{"compound": "gas-phase dissociative ionization e⁻ + AlMe2(hmds) → AlMe(hmds) + CH3⁺ + 2 e⁻", "system": "hmds: bis(trimethylsilyl)amido", "method": "B2GP-PLYP-D3(BJ)//ωB97X-D3(BJ)", "remark": "not checked against measurements", "thermochemical threshold energy at 0 K [eV]": 13.31}
{"compound": "the gas-phase dissociative electron attachment e⁻ + Si(iBu)Cl3 → SiCl3⁻ + iBu", "method": "CCSD(T)//ωB97X-D3(BJ)", "remark": "not checked against measurements", "thermochemical threshold energy at 0 K [eV]": 1.02}
{"compound": "gas-phase dissociative ionization e⁻ + Co(CO)(NO)(thf) → Co(CO)(thf) + NO⁺ + 2 e⁻", "system": "thf: tetrahydrofuran", "method": "r²SCAN-D4//ωB97X-D3(BJ)", "remark": "not checked against measurements", "thermochemical threshold energy at 0 K [eV]": 11.93}
{"compound": "the gas-phase dissociative ionization e⁻ + Cr(CO)4(NMe3) → Cr(CO)3(NMe3) + CO⁺ + 2 e⁻", "method": "r²SCAN-D4//ωB97X-D3(BJ)", "remark": "not checked against measurements", "thermochemical threshold energy at 0 K [eV]": 15.47}